Calculated properties

Crystal & Space group & System & Theory & Remark & Result \\
\hline
reaction Ru(chd)(CO)* → Ru(chd)* + CO* on Al-terminated RuAl(100) & - & chd: 1,3-cyclohexadiene & rev-vdW-DF2 & this method puts whole depositions too far uphill & Δ$_{r}$E for separately adsorbed species 1.18 eV \\
β-Si3N4(0001) with 6.0 OH and 6.0 NH per nm², carrying the product of O-H* + MoO2(acac)2 → O-MoO2(acac)* + Hacac & - & reaction MoO2(acac)* + H2 → MoHO2* + Hacac, 1.50 nm² cell, gas at 10 Pa & transition-state theory on r2SCAN+rVV10 & not checked against measurements; the slab has a lower form & Arrhenius activation energy of the surface reaction starting from the adsorbed state at 250 °C 1.26 eV; log10 of the frequency factor for reaction of the adsorbed molecule in s⁻¹ at 250 °C 9.6; base-10 logarithm of the unimolecular rate constant from the adsorbed state in s⁻¹ at 250 °C -2.5; log10(k_−1/s⁻¹) for the reverse step at 250 °C 10.9; Arrhenius activation energy for desorption of the gaseous product at 250 °C 0.81 eV; log10 of the pre-exponential factor for product desorption in s⁻¹ at 250 °C 18.2 \\
amorphous indium gallium zinc oxide with an atomic ratio of In:Ga:Zn = 2:1:1 & - & Ga atom (bonded to 4 O at 1.83 to 1.87 Å), defect-free, quenched sample 1 & r2SCAN with semicore states & such values missed their lab check; a learned potential made the glass & gallium-71 quadrupolar coupling C_Q 15.3 MHz \\
2H-WSe2 & P63/mmc & Hf on W's site & DD-RSH-CAM & - & minimum Hf–Se interatomic distance in charge state 0 2.60 Å; displacement of Hf from the lattice site in charge state 0 0.01 Å; minimum Hf–Se interatomic distance in charge state -1 2.60 Å; displacement of Hf from the lattice site in charge state -1 0.00 Å; minimum Hf–Se interatomic distance in charge state -2 2.60 Å; displacement of Hf from the lattice site in charge state -2 0.01 Å \\
gas-phase dissociative ionization e⁻ + BMe2(NHMe) → BMe2 + NHMe⁺ (rearranged) + 2 e⁻ & - & - & ωB97M-V//ωB97X-D3(BJ) & not checked against measurements & E$_{th}$ (thermochemical, 0 K) 11.56 eV \\
coincidence interface of Mo(110) with β-Si3N4(0001) & - & matched at 15:2 surface cells, rotated by 19.5°, Si3N4 strained by 3.6% and 1.5% & GGA-PBEsol & not checked against measurements; an idealized interface; the partner is strained, as a thick film wouldn't be; a lower structure may exist & work of cleavage in Mo, interfacial layer retained at the interface 6.08 J/m2 \\
amorphous InGaZnO4 & - & In atom (bonded to 5 O; 3.89 Å from the defect) at an O vacancy holding one H (charge -1; as H on metal; the missing O was bonded to 1 In, 1 Ga and 1 Zn; nearest metals In at 1.6 Å, Ga at 1.7 Å, Zn at 2.5 Å, Zn at 2.7 Å and Ga at 3.7 Å) & r²SCAN & not checked against measurements; a learned potential made the glass; metals trap two of the electrons, and in HSE06 such forms are almost never as stable as charge +1; without the cell's charged background, about 0.2 eV higher per unit of positive charge; with the core hole its sign may differ & In 1s binding energy shift in the initial-state approximation, relative to the In mean in the pristine film 0.23 eV; In 1s BE shift (initial state only, same atom, defective minus pristine) -0.16 eV \\
($\bar{6}$ 6 5)/(1 $\bar{1}$ $\bar{3}$) asymmetric tilt grain boundary with a 34.3° misorientation about [110] in fcc Cu & - & - & LAK + Landauer transport & the same calculation in r2SCAN missed its lab check; may depend on the cell's size & specific resistance 0.184 fΩ m²; average electron reflection coefficient, incident from the ($\bar{6}$ 6 5) grain 16.2 %; average electron reflection coefficient, incident from the (1 $\bar{1}$ $\bar{3}$) grain 18.0 %; G/A (Landauer) 0.9302 ×10¹⁵ S/m² \\
gaseous CFBrI & - & name: bromofluoroiodomethyl radical & ωB97M-V without VV10//ωB97X-D3(BJ) & not checked against measurements & mean static electronic polarizability volume α′ 10.6 Å3 \\
hydroxylated α-Al$_{2}$O$_{3}$(0001) slab bearing 15.3 bridging OH per square nanometer of surface & - & band of the O-H stretch of OH bonded to two Al (one mode per cell) at the reacting site before the step O-H* + O-MoF5* → (O)2MoF4* + HF (earlier: MoF6 binds at O-H and loses F as HF), 1.4 nm² cell & GGA-PBEsol & - & average interatomic distance in the bonds that stretch 0.968 Å \\
gaseous NiClBr & - & name: bromochloronickel & ωB97M-V//ωB97X-D3(BJ) & not a one-electron transition, so may not be a spectrum's first strong band & E(anion//anion) − E(anion//neutral) -0.06 eV \\
Al(CH3)2Cl adsorbed on W(110) & - & - & detailed balance with unit sticking on r2SCAN+rVV10//rev-vdW-DF2 & the same calculation in rev-vdW-DF2 missed its lab check on binding energies; some starts fell apart, so it may be short-lived & log10(k$_{d}$/s⁻¹) for desorption at 200 °C -7.1; log10(k$_{d}$/s⁻¹) for desorption at 300 °C -2.8; log10(k$_{d}$/s⁻¹) for desorption at 400 °C 0.2 \\
clean p(2×2)-reconstructed Si(100) surface with asymmetric dimers & - & band of the rock of CH3 bonded to Si (mixed with the antisymmetric Si-C stretch of CH3 bonded to Si; the 2nd highest in wavenumber of 3 such; 2 modes per cell) at the reacting site after the step SiMe3(NMe2) → SiMe3* + NMe2*, 1.2 nm² cell & GGA-PBEsol & not checked against measurements; the product may have lower forms; rough, from few k-points & integrated IR absorption intensity per cell, summed over both in-plane polarisations 13 km/mol \\
amorphous SiO2 with 4.1 OH per nm² & - & bis(cyclopentadienyl)ruthenium adsorbed on a full inhibitor layer of butylphosphonic acid (bound by BuPO3H2 + OH* → PC4H10O3* + H2O; 3.4 per nm²), less one molecule per cell,, 1.45 nm² cell & transition-state theory on ωB97M-V//r2SCAN+rVV10 & not checked against measurements; one patch of a glass that a learned potential made; the slab has a lower form; with estimated vibrations & E$_{a}$(molecular desorption, 250 °C) in the Arrhenius rate law 0.94 eV; log10 of the molecular desorption rate constant in s⁻¹ at 150 °C 5.1; log10 of the molecular desorption rate constant in s⁻¹ at 250 °C 7.2; log10 of the molecular desorption rate constant in s⁻¹ at 350 °C 8.7 \\
amorphous oxide of Ga and Zn in the atomic ratio 1:2 & - & Zn atom (bonded to 4 O at 1.93 to 2.01 Å), defect-free, quenched sample 2 & HSE06 on r2SCAN geometries & such values missed their lab check; a learned potential made the glass & QCC C_Q for Zn-67 26.7 MHz \\
clean (010)-oriented NiSi surface (Pnma convention, b shorter than a and c) & - & O atom (in C3NiO3; bonded to C; one of 3 alike) of reacted Ni(CO)4 (split into C3NiO3 (on Ni and Si) and CO (on Ni)), coverage 0.89 per nm² & PBEsol ΔSCF on r2SCAN+rVV10 geometries & not checked against measurements; the thin slab distorts; the surface is metastable, as it has a lower form; other products may be lower & O 1s BE shift (after adding the work function of the surface without adsorbates, reference: O attached to C in Ni(CO)$_{4}$ vapor) -2.72 eV \\
gaseous AgCl(C2H4)⁻ & - & doublet, anion of: chloro(ethylene)silver & ωB97X-D3(BJ) & - & silver–chlorine distance 2.381 Å; minimum center–ligand bond length r(Ag–C) 2.151 Å; center-to-ligand d$_{max}$(Ag–C) 2.853 Å; C2H4-Ag-Cl angle 160 degrees \\
the reaction CCHCHCHC* → CCHCHCC* + H* on Al/Sc-terminated Al3Sc(111) & - & - & RPBE//rev-vdW-DF2 & not checked against measurements & Δ$_{r}$E for separately adsorbed species 0.50 eV \\
rupture of the silicon–carbon bond of the low-k organosilicate model compound Si(CH$_{3}$)$_{2}$(OH)-CH$_{3}$ by the OH⁻ anion in an aqueous medium & - & 3 further explicit waters, etchant at 1 mol/L, direct path with no adduct & DLPNO-CCSD(T)/CBS//B3LYP-D4 plus ωB97M-V/SMD solvation & this method missed its lab check; B3LYP-D4 and ωB97M-V disagree, so the saddle may be misplaced & activation free energy at 25 °C (largest rise from the reactants or any earlier minimum) 145.5 kJ mol⁻¹; log10 k (Eyring, per bond, k in s⁻¹, 25 °C, 1 M etchant) -12.7 \\
a free-standing (0001) film of 10 cation layers cut from wurtzite (P63mc) GaN & - & bare & r2SCAN+rVV10 & not checked against measurements; the relaxation didn't fully converge & d_7,8 (cation layers numbered from the P+ surface) 2.584 Å; d_8,9 (cation layers numbered from the P+ surface) 2.590 Å; d_9,10 (cation layers numbered from the P+ surface) 2.608 Å \\
Au & Fm-3m & Ni on Au's site & RPBE & the same calculation in PBEsol missed its lab check & defect relaxation volume -6.6 Å3; rate of change of formation energy with (111) in-plane biaxial tensile strain 29 meV/%; dE_f/dε (uniaxial stress ∥ [100], tensile ε > 0) 4 meV/% \\
wurtzite-type AlN & - & stress-free, single domain & DFT-LDA & - & stiffness tensor element c$_{11}$ 396 GPa; stiffness tensor element c$_{12}$ 144 GPa; stiffness tensor element c$_{13}$ 112 GPa; stiffness tensor element c$_{33}$ 371 GPa; stiffness tensor element c$_{44}$ 116 GPa \\
product complex for WF$_{6}$ + Si(NH$_{2}$)$_{4}$ → W(NH$_{2}$)F$_{5}$ + SiF(NH$_{2}$)$_{3}$ in the gas phase & - & singlet; second reactant: a molecular model of an amino group; surface modeled: silicon nitride & PBE0-D3(BJ)//ωB97X-D3(BJ) & not checked against measurements & enthalpy relative to the separated reactants at 298 K -87.1 kJ mol⁻¹ \\
bare, unpassivated (001) surface of the C54 polymorph of TiSi$_{2}$ & - & F atom (bonded to Si and Ti of the surface) of reacted WF6 (split into F4W (on Si and Ti), F (on Si and Ti) and F (on Ti)), coverage 0.64 per nm² & r2SCAN ΔSCF on r2SCAN+rVV10 geometries & its lab check passed, but had no case like this; the thin slab distorts; the surface is metastable, as it has a lower form; other products may be lower & Fermi-referenced F 1s XPS binding energy calibrated to a single measured peak 685.86 eV \\
wurtzite AlN with Sc on 8.33% of the cation sites & - & (0001) film at +1% biaxial strain, one quasi-random Al44Sc4N48 cell, single domain & r²SCAN & not checked against measurements & piezoelectric tensor component e$_{33}$ 1.92 C/m²; piezoelectric tensor component e$_{31}$ -0.57 C/m²; piezoelectric tensor component e$_{15}$ -0.22 C/m²; effective piezoelectric stress coefficient e$_{31}$,f of a clamped film -1.28 C/m² \\
a free-standing (110) film of 6 cation layers cut from tetragonal (P42/nmc) HfO2 & - & indexed on a 3.6 × 3.6 × 5.2 Å cell, with 1 × (3 O replaced by 2 N) on each face per 26 Å² cell & r2SCAN+rVV10 & not checked against measurements; it may have no barrier to the lower form; the bare film was held to its symmetry; only metastable & E$_{sub}$ per 2 N replacing 3 O (bare film reference, NH$_{3}$ source, H$_{2}$O by-product, negative if favorable) 4.910 eV; change in ionization potential relative to the bare film (from the bulk VBM, averaged over both surfaces) 0.20 eV \\
the reaction BH2Cl* → BHCl* + H* on Mo(321) & - & - & RPBE//rev-vdW-DF2 & not checked against measurements & Δ$_{r}$E for separately adsorbed species -0.14 eV \\
LiF(100) surface & - & reaction Li* + F* + Al(CH3)3(g) → Li vacancy + Li(CH3)(g) + AlF(CH3)2(g) at a top Li atom (originally bonded to 5 F), 1.18 nm² cell & ωB97M-V//r2SCAN+rVV10 & r2SCAN+rVV10 missed its lab check on which materials etch & overall reaction energy, normalized per atom removed 4.53 eV \\
amorphous Si2N2O with 1.7 NH2, 3.4 OH and 3.4 NH per nm² & - & etch step (*NH)2(*O)Si(OH) + HF(g) → (*NH)2(*O)SiF + H2O(g) (HF replacing OH, with a neighbouring group of the surface as the proton's relay), at the Si that starts bonded to O at 1.62, O at 1.66, N at 1.70 and N at 1.73 Å, whose 1.62 Å bond breaks, 1.18 nm² cell & HSE06-D3(BJ)//r2SCAN+rVV10 & not checked against measurements; its edge-sharing tetrahedra may be unusually reactive; one patch of a glass that a learned potential made; one site of one small amorphous model; the surface is metastable, as it has a lower form & ΔE$_{rxn}$ with reactants and products at infinite separation -0.24 eV \\
amorphous indium gallium zinc oxide with an atomic ratio of In:Ga:Zn = 1:3:2 & - & Zn atom (bonded to 5 O; 3.36 Å from the defect) at an O vacancy holding one H (charge -1; as H on metal; the missing O was bonded to 3 Ga; nearest metals Ga at 1.4 Å, In at 2.1 Å, Zn at 2.4 Å, Ga at 3.3 Å and Ga at 3.4 Å) & r²SCAN & not checked against measurements; a learned potential made the glass; metals trap two of the electrons, and in HSE06 such forms are almost never as stable as charge +1; without the cell's charged background, about 0.2 eV higher per unit of positive charge; with the core hole its sign may differ & Zn 1s binding energy shift in the initial-state approximation, relative to the Zn mean in the pristine film -0.47 eV; Zn 1s BE shift (initial state only, same atom, defective minus pristine) -0.19 eV \\
GaN in the flat-layer P6_3/mmc-type hexagonal structure (planarity imposed), with Mg on 4.17% and Zr on 4.17% of cation sites & - & stress-free, one quasi-random Ga44Mg2Zr2N48 cell & DFT-LDA & not checked against measurements & cell parameter a 3.309 Å; c 4.646 Å \\
freestanding (111)-oriented Hf$_{0.5}$Zr$_{0.5}$O$_{2}$ thin film 5 cation layers thick, cut from the ferroelectric orthorhombic Pca2_1 phase & - & polar axis c, Hf and Zr in alternate planes, at -1.5% biaxial strain, bare & one-shot HSE06 on r2SCAN+rVV10 orbitals and geometries & not checked against measurements; the k-mesh can miss a band edge & IP of the P+ surface 5.96 eV; VBM depth below the vacuum level of the negative polar face 8.12 eV; electron affinity (EA) on the face with positive polarisation charge 1.99 eV; E$_{ea}$ (negatively polarised face) 4.15 eV; calculated band gap (counting any surface states) 3.97 eV \\